First-principles data

Calculations on an atomically thin sheet of In3Ga3S3TeSe2 with PET-OMAD-S (machine-learned potential) (remark: doubtful: the cell and its end members may not have kept one structure) yield a mixing energy relative to isostructural InGaSSe and InGaSTe sheets of -3.071 meV atom⁻¹.